Simulation summary

cubic hafnium(IV) oxide was studied in PBE, where its unit-cell parameter a equals 5.081 Å, its mass per unit volume equals 10.66 g/cm³ and its average distance from each atom to its closest neighbor equals 2.200 Å. Measurements on it find a = 5.12 Å (fluorite) and a density of 10.3 g/cm³ (fluorite, high-temperature phase).

Within PBEsol, ScInAl2N4 (Pm) is found to have an electron band mass of 0.29 m_e.

copper antimony disulphide (R3̄m) was studied in PBE, where its mass per unit volume equals 5.415 g/cm³, its average distance from each atom to its closest neighbor equals 2.630 Å, its unit-cell parameter a equals 3.844 Å, its unit cell dimension c equals 17.93 Å and its average of the 6 shortest interatomic distances from the Cu site equals 2.580 Å. Measurements on CuSbS2 (chalcostibite, Pnma) find a density of 4.95 g/cm³ (natural mineral).

γ-TiCu was studied in r2SCAN (remark: doubtful: it includes the strain energy of another functional's geometry), where its energy relative to the CuPt-type phase equals -295.3 meV atom⁻¹.

Within r2SCAN, NiGe2 (Cmce) is found to have a mean atomic volume of 14.8 Å^3/atom.

PtCu₃ (C2/m) (sheared by +4.5% between the [100] and [010] axes) was studied in PET-MAD-S 1.6 (machine-learned potential), where its strain-induced change in total energy equals 4.683 meV atom⁻¹ and its shearing stress (τ) equals 2.726 GPa.

iron tetrapolyvanadate (Fmmm) was studied in PBE+U, where its ΔHf equals -2.02 eV per atom.

Within PBEsol, MnCo₂NiB₄ (Pm) is found to have a total magnetic moment per atom of 0.11 μ_B/atom.

Within PBEsol, TaTi₃Si₃Ge (Pm) is found to have a ΔHf of -0.51 eV per atom.

Within LDA, a sheet of Sc2Se2Te is found to have an electron band mass of 0.64 m_e.

Within WC, ZrCo₆Ge₆ (P6/mmm) (biaxially strained by +1.6% in the (112̄0) plane, cell otherwise fixed) is found to have a density of states within about 0.4 eV of the Fermi energy of 0.822 states/eV per atom, a strain-induced change in total energy of 9.413 meV atom⁻¹ and a mean in-plane stress (negative in compression) of 6.793 GPa.

Within revPBE, Y₂MgSe₄ spinel is found to have a theoretical band gap of 1.42 eV.

Within HSE06@PBE, ordered In₀.₅Al₀.₅P₀.₅Sb₀.₅ (Pmm2) (under uniaxial strain of -2% in the [001] direction) is found to have a theoretical smallest valence-to-conduction band gap at the same k-point of 0.926 eV.

Within rigid-ion Morse (force field), CaMgFe₄O₈ (R3m) is found to have a second-order elastic constant C44 of 47.65 GPa, a Hill-averaged Poisson ratio of 0.345, a vL (polycrystal) of 7.510 km/s, a shear sound speed (polycrystalline) of 3.649 km/s and an elastic-constant Debye temperature TD of 549.5 K.

Within revPBE+D3(BJ), hexagonal zinc monoselenide is found to have a theoretical band gap of 1.48 eV. When it is measured, the band gap is 2.83 eV (wurtzite, 300 K, direct).

Within PBE+D3(BJ), BAlP₂ (R3m) is found to have a mean atomic volume of 15.7 Å^3/atom.